compound  symmetry  system  method  remark  result
InGa2AsSb2  I-4m2  +0.5% [100] uniaxial strain  LDA  -  volume 28 Å³ per atom
ordered In0.75Al0.25N  Pm  -1.5% [010] uniaxial strain  HSE06@PBE  -  calculated smallest direct gap 1.194 eV
aluminum thiophosphate  I222  biaxial ε∥ = +1.6%, (001) plane  r2SCAN+D3(BJ)  -  longest distance from S to its first shell of neighbours 2.260 Å; strain normal to the (001) plane -1.957 %
wurtzite SiGe  P63mc  +4.5% biaxial strain in the (0001) plane  GFN1-xTB (tight binding)  -  energy relative to the unstrained cell 41.98 meV/atom; mean in-plane stress, positive in tension 5.756 GPa
Th2Cu  I4/mcm  -  r2SCAN+SOC  doubtful  density of states within about 0.2 eV of the Fermi level 1.073 states/eV per atom
MgLa2O4  I4/mmm  -  PBEsol  doubtful: it includes the strain energy of another functional's geometry  energy of formation -3.3 eV per atom
BST50  Amm2  under 2 GPa pressure  PBEsol  -  lattice constant a 7.827 Å; lattice constant b 5.554 Å; lattice constant c 5.559 Å; density 5.727 g/cm³; mean distance to the nearest neighbour 2.075 Å; shortest distance from Sr to its first shell of neighbours 2.693 Å
Zr2WMo3N6  P3m1  +1% biaxial strain in the (11-20) plane  r²SCAN  -  density of states within about 0.4 eV of the Fermi level 0.372 states/eV per atom; energy relative to the unstrained cell 4.183 meV/atom; mean in-plane stress, positive in tension 6.515 GPa
tetragonal lead titanium oxide  -  biaxial ε∥ = -1.2%, (100) plane  PBE  -  calculated band gap 2.0 eV
tungsten telluride  -  nanosheet, under an in-plane biaxial strain of +1%  HSE06@PBE  -  ionization potential 4.8 eV
Li3VS4  P-43m  -  BLYP  -  bulk modulus 11 GPa
Mg2TiSiO6  R3  -  r²SCAN  -  hole mass (harmonic mean over directions) 1.625 m_e